At the PBE0-D3(BJ) on r2SCAN+rVV10 geometries level, the reaction Al-O + NH3 → Al-NH2 + H-O of one molecule with one Al-O bond in amorphous Al2SiO5 (at one 1.72 Å bond picked for a low transition state and for a low product, with the attacked Al bonded to 4 O, and the leaving O to 2 Al at an angle of 169° to the bond) (remark: a learned potential made the glass; the attacked bond doesn't fully break) shows a calculated band gap E_g at Γ for the transition structure of 6.45 eV and a calculated zone-center band gap of the reacted supercell of 6.48 eV.